Simulation summary

Q: What does r²SCAN give for Al1 B1 Cu2 S4 (I-4)?
A: The binding energy of a hydrogen-like donor is 95.0 meV, the orbital radius of a hydrogen-like donor is 8.8 Å and the static permittivity that screens a point charge is 8.5.

Task: estimate the r²SCAN result for Ag2 Cd1 S4 Si1 (I-42m).
Answer: binding energy of a hydrogen-like donor 40.8 meV, orbital radius of a hydrogen-like donor 19.9 Å and static permittivity that screens a point charge 8.9

Q: What does r²SCAN give for In2 P4 Sn1 Zn1 (I-42m)?
A: The binding energy of a hydrogen-like donor is 7.5 meV, the orbital radius of a hydrogen-like donor is 75.0 Å and the static permittivity that screens a point charge is 12.8.

Q: What does r²SCAN give for chalcopyrite CdSiAs2 (I-42d)?
A: The binding energy of a hydrogen-like donor is 5.6 meV, the orbital radius of a hydrogen-like donor is 93.5 Å and the static permittivity that screens a point charge is 13.8.

Task: estimate the r²SCAN result for wurtzite-derived Zn3WN4.
Answer: binding energy of a hydrogen-like donor 91.8 meV, orbital radius of a hydrogen-like donor 6.35 Å and static permittivity that screens a point charge 12.3

Q: What does r2SCAN+rVV10 give for S1 Te4 Zn5 (Imm2)?
A: The binding energy of a hydrogen-like donor is 19.1 meV, the orbital radius of a hydrogen-like donor is 36.6 Å and the static permittivity that screens a point charge is 10.3.

Q: What does r²SCAN give for pyrochlore La2Sn2O7?
A: The binding energy of a hydrogen-like donor is 23.11 meV, the orbital radius of a hydrogen-like donor is 18.5 Å and the static permittivity that screens a point charge is 16.7.

Task: estimate the r²SCAN result for Sc3InS6 (I41/amd).
Answer: binding energy of a hydrogen-like donor 36.5 meV, orbital radius of a hydrogen-like donor 15.0 Å and static permittivity that screens a point charge 13.1

Q: What does r²SCAN give for Mg2 S4 Se1 Zn3 (Imm2)?
A: The binding energy of a hydrogen-like donor is 54.5 meV, the orbital radius of a hydrogen-like donor is 17.0 Å and the static permittivity that screens a point charge is 7.8.

Task: estimate the r²SCAN result for high-temperature BaGeO3.
Answer: binding energy of a hydrogen-like donor 81.0 meV, orbital radius of a hydrogen-like donor 8.7 Å and static permittivity that screens a point charge 11.0

Q: What does r2SCAN+rVV10 give for Al2 S8 Zn5 (I-4m2)?
A: The binding energy of a hydrogen-like donor is 53.4 meV, the orbital radius of a hydrogen-like donor is 16.4 Å and the static permittivity that screens a point charge is 8.2.

Task: estimate the r²SCAN result for ScGa7N8 (Cm).
Answer: binding energy of a hydrogen-like donor 28.1 meV, orbital radius of a hydrogen-like donor 24.5 Å and static permittivity that screens a point charge 10.4

Task: estimate the r2SCAN+rVV10 result for β-Mg3As2 (P-3m1).
Answer: binding energy of a hydrogen-like donor 11.3 meV, orbital radius of a hydrogen-like donor 30.1 Å and static permittivity that screens a point charge 21.1

Q: What does r²SCAN give for O8 Ta2 Zn3 (C2/c)?
A: The binding energy of a hydrogen-like donor is 86.3 meV, the orbital radius of a hydrogen-like donor is 6.1 Å and the static permittivity that screens a point charge is 13.7.

Task: estimate the r2SCAN+rVV10 result for In1 Li1 Mg1 Se3 (Cm).
Answer: binding energy of a hydrogen-like donor 58.8 meV, orbital radius of a hydrogen-like donor 15.9 Å and static permittivity that screens a point charge 7.8

Task: estimate the r²SCAN result for S2 Te1 Zn3 (Cc).
Answer: binding energy of a hydrogen-like donor 25.7 meV, orbital radius of a hydrogen-like donor 29.0 Å and static permittivity that screens a point charge 9.6

Task: estimate the r2SCAN+rVV10 result for Ag1 I2 Li1 (I-42d).
Answer: binding energy of a hydrogen-like donor 158.4 meV, orbital radius of a hydrogen-like donor 8.6 Å and static permittivity that screens a point charge 5.5

Task: estimate the r²SCAN result for half-Heusler ThRhSb.
Answer: binding energy of a hydrogen-like donor 8.8 meV, orbital radius of a hydrogen-like donor 30.9 Å and static permittivity that screens a point charge 25.7

Task: estimate the r2SCAN+rVV10 result for ZnInAsTe (Pmn21).
Answer: binding energy of a hydrogen-like donor 5.2 meV, orbital radius of a hydrogen-like donor 108.4 Å and static permittivity that screens a point charge 12.7

Task: estimate the r²SCAN result for monoclinic Cu2SiS3 (Cc).
Answer: binding energy of a hydrogen-like donor 44.6 meV, orbital radius of a hydrogen-like donor 16.7 Å and static permittivity that screens a point charge 9.7

Q: What does r²SCAN give for Cd1 O2 Sr1 (P4/mmm)?
A: The binding energy of a hydrogen-like donor is 1.2 meV, the orbital radius of a hydrogen-like donor is 125.7 Å and the static permittivity that screens a point charge is 47.9.

Q: What does r²SCAN give for wollastonite-type CaGeO3?
A: The binding energy of a hydrogen-like donor is 153.9 meV, the orbital radius of a hydrogen-like donor is 6.4 Å and the static permittivity that screens a point charge is 7.6.

Task: estimate the LDA result for C40 CrSi2 (P6_222).
Answer: binding energy of a hydrogen-like donor 3.6 meV, orbital radius of a hydrogen-like donor 34.3 Å, binding energy of a hydrogen-like acceptor 4.4 meV, orbital radius of a hydrogen-like acceptor 27.9 Å and static permittivity that screens a point charge 58.5

Q: What does r2SCAN+rVV10 give for chalcopyrite LiGaTe2 (I-42d)?
A: The binding energy of a hydrogen-like donor is 118.4 meV, the orbital radius of a hydrogen-like donor is 6.7 Å and the static permittivity that screens a point charge is 9.0.

Q: What does r²SCAN give for As1 Mg2 P3 Si2 (C2)?
A: The binding energy of a hydrogen-like donor is 47.1 meV, the orbital radius of a hydrogen-like donor is 14.8 Å and the static permittivity that screens a point charge is 10.3.

Q: What does r2SCAN+rVV10 give for chalcopyrite MgSiAs2 (I-42d)?
A: The binding energy of a hydrogen-like donor is 42.3 meV, the orbital radius of a hydrogen-like donor is 15.8 Å and the static permittivity that screens a point charge is 10.8.

Q: What does r²SCAN give for LiNbO3-type ZnSnO3?
A: The binding energy of a hydrogen-like donor is 15.8 meV, the orbital radius of a hydrogen-like donor is 29.8 Å and the static permittivity that screens a point charge is 15.3.

Task: estimate the r²SCAN result for Be1 N4 Si2 Zn1 (I-4).
Answer: binding energy of a hydrogen-like donor 87.0 meV, orbital radius of a hydrogen-like donor 9.2 Å and static permittivity that screens a point charge 9.0

Q: What does r²SCAN give for In2TeS4 (I4/m)?
A: The binding energy of a hydrogen-like donor is 20.4 meV, the orbital radius of a hydrogen-like donor is 22.2 Å and the static permittivity that screens a point charge is 15.9.

Q: What does r2SCAN+rVV10 give for Ag1 Ga1 Hg2 S4 (I-42m)?
A: The binding energy of a hydrogen-like donor is 3.9 meV, the orbital radius of a hydrogen-like donor is 101.9 Å and the static permittivity that screens a point charge is 18.0.

Q: What does r²SCAN give for Sr-åkermanite (Sr2MgSi2O7) (P-421m)?
A: The binding energy of a hydrogen-like donor is 161.9 meV, the orbital radius of a hydrogen-like donor is 6.2 Å and the static permittivity that screens a point charge is 7.8.

Q: What does r2SCAN+rVV10 give for Ag2In2SiSe6 (Cc)?
A: The binding energy of a hydrogen-like donor is 18.6 meV, the orbital radius of a hydrogen-like donor is 35.0 Å and the static permittivity that screens a point charge is 11.1.